Simulation summary

monoclinic KNd(SO₄)₂ in P2₁/c, no. 14 / DFT (r2SCAN) / per-atom electron population of the occupied K(3p) states 6.0 / centre of gravity of the occupied K 3p states with respect to the top of the valence band -10.51 eV / per-atom electron population of the occupied Nd(5d) states 1.1 / centre of gravity of the occupied Nd 5d states with respect to the top of the valence band -3.92 eV / per-atom electron population of the occupied S(3p) states 1.2 / centre of gravity of the occupied S 3p states with respect to the top of the valence band -6.04 eV
Tl2MgSnO6 in R3 / DFT (r2SCAN) / per-atom electron population of the occupied Sn(5p) states 0.9 / centre of gravity of the occupied Sn 5p states with respect to the top of the valence band -3.47 eV / per-atom electron population of the occupied O(2p) states 5.0 / centre of gravity of the occupied O 2p states with respect to the top of the valence band -1.90 eV
triclinic C₁₀H₁₂MoO₂S₄ in P1̄, no. 2 / r²SCAN+rVV10 / per-atom electron population of the occupied Mo(4d) states 5.0 / centre of gravity of the occupied Mo 4d states with respect to the top of the valence band -2.79 eV / per-atom electron population of the occupied H(1s) states 0.6 / centre of gravity of the occupied H 1s states with respect to the top of the valence band -5.20 eV / per-atom electron population of the occupied C(2p) states 2.7 / centre of gravity of the occupied C 2p states with respect to the top of the valence band -5.30 eV
tetragonal ordered CaIn₀.₅Al₀.₅ in P4/mmm, no. 123 / DFT (r2SCAN) / per-atom electron population of the occupied In(5s) states 1.6 / occupied In 5s band centre relative to EF -5.38 eV / per-atom electron population of the occupied In(5p) states 2.8 / occupied In 5p band centre relative to EF -1.64 eV / per-atom electron population of the occupied Al(3p) states 2.7 / occupied Al 3p band centre relative to EF -1.50 eV